crystal  system  method  remark  result
β-Si3N4(0001) with 6.0 Si-H and 6.0 NH per nm²  reaction aniline → NHPh* + H* (by N-H scission, opening one of the surface's Si-N bonds), 1.50 nm² cell  optB88-vdW//r²SCAN+rVV10  not checked against measurements  ΔE, separated reactants → adsorbed products 1.02 eV
Σ11 (110)/(-7 -7 12)[1-10] asymmetric tilt grain boundary in bcc Mo  -  r²SCAN + Landauer transport  this method missed its lab check; may not be converged  ASR (area-specific resistance) 1.06 fΩ m²; mean electron reflectivity seen from the (110) grain 54.8 %; mean electron reflectivity seen from the (-7 -7 12) grain 56.4 %; Landauer conductance per unit cross-sectional area 0.5235 ×10¹⁵ S/m²